We ran hybrid DFT (HSE06) on the (110) surface of CaNiIn4 (Cmcm) (12.7 Å film) (remark: doubtful: it includes the strain energy of another functional's geometry) and found that its specific surface energy is 0.87 J/m2. We ran PET-MAD-S 1.6 (machine-learned potential) on the (11-20) surface of MgCd2S2Te (P3m1) (10.6 Å film) and found that its specific surface energy is 0.34 J/m2. When B2 uranium antimonide(110) surface (d_slab = 10.4 Å) is calculated with PBEsol+SOC, the specific surface energy is 0.95 J/m2. When Ti₅Pd(100) surface (Cmmm) (d_slab = 8.7 Å) is calculated with PET-OMAD-S (machine-learned potential), the specific surface energy is 1.80 J/m2. When the (110) surface of CrFeSi (F-43m) (5.6 Å film) is calculated with DFT (PBEsol), the specific surface energy is 2.98 J/m2. We ran hybrid DFT (HSE06) on Heusler Ni₂CuSb(110) surface (d_slab = 10.4 Å) (remark: doubtful: it includes the strain energy of another functional's geometry) and found that its specific surface energy is 1.17 J/m2. We ran DFT (r2SCAN) on AgSbSe(010) surface (Pnma) (d_slab = 8.6 Å) and found that its specific surface energy is 0.35 J/m2. We ran r2SCAN+SOC on Mg₂SeTe(110) surface (P4/mmm) (d_slab = 17.1 Å) (remark: doubtful: it includes the strain energy of another functional's geometry) and found that its specific surface energy is 0.22 J/m2. When the (010) surface of PtNiCu6 (C2/m) (7.3 Å film) is calculated with DFT (PBEsol), the specific surface energy is 1.98 J/m2. When Rb₅H₃Cl₂(100) surface (C2/m) (d_slab = 12.5 Å) is calculated with GAM (remark: doubtful: it includes the strain energy of another functional's geometry), the specific surface energy is 0.29 J/m2. When the (10-10) surface of Mg6PtAg2 (P-3m1) (12.2 Å film) is calculated with MS-PBEl (remark: doubtful: it includes the strain energy of another functional's geometry), the specific surface energy is 0.91 J/m2. When NiZrP₂(100) surface (P4/nmm) (d_slab = 5.4 Å) is calculated with AM05 (remark: doubtful: it includes the strain energy of another functional's geometry), the specific surface energy is 1.91 J/m2. When TaRhAl₂(110) surface (P4/mmm) (d_slab = 8.3 Å) is calculated with DFT (r2SCAN), the specific surface energy is 2.16 J/m2. When the (11-20) surface of AgAuCuSn (P3m1) (8.4 Å film) is calculated with rev-vdW-DF2 (remark: doubtful: it includes the strain energy of another functional's geometry), the specific surface energy is 0.83 J/m2. We ran BEEF-vdW on Rh₈Cu(110) surface (I4/mmm) (d_slab = 22.6 Å) (remark: doubtful: it includes the strain energy of another functional's geometry) and found that its specific surface energy is 2.23 J/m2. When TaWMo₂(010) surface (Imm2) (d_slab = 6.7 Å) is calculated with DFT (r2SCAN), the specific surface energy is 3.27 J/m2.